amorphous In-Ga-O with In:Ga = 1:5, O atom (bonded to 1 In and 2 Ga; 2.89 Å from the defect) at interstitial H (charge -1; as a hydroxyl; nearest metals Ga at 2.5 Å, Ga at 2.6 Å, Ga at 2.8 Å, Ga at 3.0 Å and Ga at 3.2 Å) by r²SCAN (remark: such values missed their lab check; a learned potential made the glass; metals trap two of the electrons, and in HSE06 such forms are almost never as stable as charge +1; includes a lasting rearrangement of the glass) -> quadrupole coupling C_Q of ¹⁷O -4.80 MHz, field-gradient asymmetry η 0.74
amorphous In-Ga-O with In:Ga = 1:2, O atom (bonded to 1 In and 2 Ga; to 2 In and 2 Ga without the defect; 3.41 Å from the defect) at interstitial H (charge -1; as a hydroxyl; nearest metals In at 2.5 Å, In at 2.5 Å, In at 2.5 Å, Ga at 2.9 Å and Ga at 3.1 Å) by LAK on r²SCAN geometries (remark: such values missed their lab check; a learned potential made the glass; metals trap two of the electrons, and in HSE06 such forms are almost never as stable as charge +1; includes a lasting rearrangement of the glass) -> quadrupole coupling C_Q of ¹⁷O 5.74 MHz
amorphous In-Zn-O with In:Zn = 1:2, O atom (bonded to 2 In and 2 Zn; 2.61 Å from the defect) at interstitial H (charge -1; as H on metal; nearest metals Zn at 1.6 Å, Zn at 1.8 Å, Zn at 2.5 Å, In at 2.9 Å and Zn at 3.3 Å) by LAK on r²SCAN geometries (remark: such values missed their lab check; a learned potential made the glass; usually not the lowest form at this charge; the sign means little, as η is near 1) -> quadrupole coupling C_Q of ¹⁷O 2.48 MHz
amorphous In-Ga-O with In:Ga = 3:1, O atom (bonded to 4 In at 2.15 to 2.37 Å), defect-free, quenched sample 6 by HSE06 on r²SCAN geometries (remark: such values missed their lab check; a learned potential made the glass) -> quadrupole coupling C_Q of ¹⁷O -2.43 MHz
amorphous Ga-Zn-O with Ga:Zn = 5:1, O atom (bonded to 3 Ga; to 2 Ga and 1 Zn without the defect; 3.23 Å from the defect) at interstitial H (charge -1; as a hydroxyl; nearest metals Ga at 2.4 Å, Ga at 2.5 Å, Ga at 2.5 Å, Ga at 2.6 Å and Zn at 2.6 Å) by LAK on r²SCAN geometries (remark: such values missed their lab check; a learned potential made the glass; metals trap two of the electrons; includes a lasting rearrangement of the glass) -> quadrupole coupling C_Q of ¹⁷O 5.43 MHz
amorphous Ga-Zn-O with Ga:Zn = 2:1, O atom (bonded to 3 Ga; 3.93 Å from the defect) at an O vacancy (charge +2; the missing O was bonded to 3 Ga; nearest metals Ga at 2.1 Å, Ga at 2.1 Å, Ga at 2.6 Å, Ga at 2.8 Å and Zn at 2.9 Å) by HSE06 on r²SCAN geometries (remark: such values missed their lab check; a learned potential made the glass) -> quadrupole coupling C_Q of ¹⁷O 5.49 MHz
amorphous Ga-Zn-O with Ga:Zn = 1:1, O atom (bonded to 2 Ga and 1 Zn; 2.91 Å from the defect) at an O vacancy holding one H (charge +1; as H on metal; the missing O was bonded to 1 Ga and 3 Zn; nearest metals Zn at 2.0 Å, Zn at 2.0 Å, Ga at 2.1 Å, Zn at 2.1 Å and Ga at 3.2 Å) by HSE06 on r²SCAN geometries (remark: such values missed their lab check; a learned potential made the glass) -> quadrupole coupling C_Q of ¹⁷O 5.23 MHz
amorphous In-Ga-Zn oxide (In:Ga:Zn = 1:3:6), O atom (bonded to 2 Ga and 2 Zn; 3.73 Å from the defect) at an O vacancy (charge 0; the missing O was bonded to 1 In, 1 Ga and 2 Zn; nearest metals Zn at 1.6 Å, Zn at 1.7 Å, In at 2.2 Å, Ga at 2.4 Å and Zn at 2.8 Å) by r²SCAN (remark: such values missed their lab check; a learned potential made the glass) -> quadrupole coupling C_Q of ¹⁷O 4.39 MHz, field-gradient asymmetry η 0.40
a-InGaZnO (In:Ga:Zn = 1:4:1), O atom (bonded to 2 In and 1 Ga; 3.76 Å from the defect) at interstitial H (charge -1; as H on metal; nearest metals In at 1.8 Å, In at 3.0 Å, Ga at 3.1 Å, Ga at 3.2 Å and Ga at 3.2 Å) by LAK on r²SCAN geometries (remark: such values missed their lab check; a learned potential made the glass; usually not the lowest form at this charge; includes a lasting rearrangement of the glass) -> quadrupole coupling C_Q of ¹⁷O 4.08 MHz